Crystal  Case  Functional  Remark  Thermochemical threshold energy at 0 K [eV]
the gas-phase dissociative electron attachment e⁻ + SiClI → SiCl⁻ + I  -  r2SCAN-D4//ωB97X-D3(BJ)  not checked against measurements  1.60
I⁻ formation from gas-phase InI by electron attachment with loss of atomic In  -  ωB97M-V//ωB97X-D3(BJ)  not checked against measurements  0.19
reaction SbO2F(g) + e⁻ → SbO2⁻(g) + F(g)  -  r2SCAN-D4//ωB97X-D3(BJ)  not checked against measurements  0.28
the gas-phase dissociative electron attachment e⁻ + ZnMe(iBu) → ZnMe⁻ + iBu  -  B2GP-PLYP-D3(BJ)//ωB97X-D3(BJ)  not checked against measurements  2.18
gas-phase dissociative electron attachment e⁻ + GeMe3Br → GeMe3 + Br⁻  -  B2GP-PLYP-D3(BJ)//ωB97X-D3(BJ)  not checked against measurements  0.66
gas-phase dissociative ionization e⁻ + SiH3(NHtBu) → SiH3⁺ + NHtBu + 2 e⁻  -  PBE0-D3(BJ)//ωB97X-D3(BJ)  not checked against measurements  12.13
gas-phase dissociative electron attachment e⁻ + GeMe2Cl2 → GeMeCl2 + CH3⁻  -  PBE0-D3(BJ)//ωB97X-D3(BJ)  not checked against measurements  3.35
the gas-phase dissociative electron attachment e⁻ + YBr2(NH2) → YBr2 + NH2⁻  -  r2SCAN-D4//ωB97X-D3(BJ)  not checked against measurements  3.69
gas-phase dissociative ionization e⁻ + Ir(acac)(cod) → Ir(cod) + acac⁺ (rearranged) + 2 e⁻  acac: acetylacetonato, cod: 1,5-cyclooctadiene  PBE0-D3(BJ)//ωB97X-D3(BJ)  not checked against measurements  13.42
the gas-phase dissociative ionization e⁻ + Pt(MeCp)Me → Pt(MeCp) + CH3⁺ + 2 e⁻  -  r2SCAN-D4//ωB97X-D3(BJ)  not checked against measurements; a ground state's spin is unsure  12.79
the gas-phase ion-pair formation e⁻ + PbOF → PbO⁺ + F⁻ + e⁻  -  B2GP-PLYP-D3(BJ)//ωB97X-D3(BJ)  not checked against measurements  8.54
the gas-phase dissociative ionization e⁻ + GaH3(NH3) → GaH3 + NH3⁺ + 2 e⁻  -  B2GP-PLYP-D3(BJ)//ωB97X-D3(BJ)  not checked against measurements  10.88